DFT results

crystal & symmetry & functional & result \\
\hline
Ba6SbP3 & I-42d & r2SCAN+rVV10 & elastic shear modulus 16 GPa; Young's modulus 40 GPa \\
P-3m1 HfS2(0001) on I-42d CuGaS2(101) & - & r2SCAN+rVV10 with HSE06 band edges & valence band offset E_v(film) − E_v(substrate) -1.03 eV; conduction band offset E_c(film) − E_c(substrate) -1.37 eV \\